transition-state theory on r²SCAN+rVV10 run on B- and P-doped silica glass with B:P:Si = 3:2:14 (simulated as Si28B6P4O75), reaction Si-O + NH3 → Si-NH2 + H-O of one molecule with one Si-O bond, site selected as typical, Si–O distance 1.64 Å, first shell of 4 O for the attacked Si and 2 Si for the leaving O, Si–O–Si = 128° (remark: not checked against measurements; the glass is a bond-switching model; other bonds change too; rough, as the saddle's unstable mode wasn't resolved; no tunnelling or back reaction) finished: log10(r/s⁻¹) for the per-bond rate r at 400 °C and an equilibrium gas pressure of 1 bar = -8.2, log10(r/s⁻¹) for the per-bond rate r at 900 °C and an equilibrium gas pressure of 1 bar = -2.6
r²SCAN+rVV10 run on single Zn atom on S-deficient freestanding monolayer 1T-ZrS2, one S atom removed from the top surface (remark: not checked against measurements; assumes that the spin changes freely) finished: E_a for penetration of the sheet from above, from the landing site = 1.64 eV, bottom-to-top penetration barrier (E_b) from the as-landed adsorbed state = 0.53 eV
r²SCAN+rVV10 run on hydroxylated monoclinic HfO2(-111), with 2.3 terminal OH and 2.3 bridging OH per nm², reaction O-H* + AlCl3 → O-AlCl2* + HCl (first ligand exchange), A_cell = 1.31 nm² (remark: not checked against measurements) finished: energy of reaction ΔE_r at the most favourable site studied (reactants and products both separated) = -2.20 eV
optB88-vdW//rev-vdW-DF2 run on cyclo-[C(C(CH2)(CH3))CHCHC(CH3)CHCH] on Ru(10-11) (remark: the same calculation in rev-vdW-DF2 missed its lab check) finished: adsorption energy ΔE_ads (exothermic negative) = -3.93 eV, formation energy referenced to gas-phase CH4 and H2 = 5.92 eV